Crystal; Case; Functional; Remark; Result
gaseous SbH2Et⁻; doublet, anion of: ethyldihydridoantimony; ωB97X-D3(BJ); the ion is at best metastable; "shortest Sb-H distance (center to ligand) 1.736 Å; longest Sb-H distance (center to ligand) 1.828 Å; Sb-C distance (center to ligand) 2.321 Å; smallest C-Sb-H angle 82 degrees; largest C-Sb-H angle 132 degrees; H-Sb-H angle 84 degrees"
gaseous SbH2(NH2); -; PBE0-D3(BJ); -; "shortest Sb-H distance (centre to ligand) 1.711 Å; longest Sb-H distance (centre to ligand) 1.724 Å; Sb-N distance (centre to ligand) 2.038 Å; intrinsic atomic orbital charge on the central Sb 0.59 e; Bader charge on the central Sb 1.20 e"